First-principles data

(H3O)2SnCl6·8H2O (P21/c, No. 14) was studied in r2SCAN+rVV10, where its energy above hull equals 0.0 meV/atom, its cohesive energy equals 3.43 eV/atom, its density equals 1.99 g/cm³ and its formation energy with spin-orbit coupling equals -1.093 eV/atom.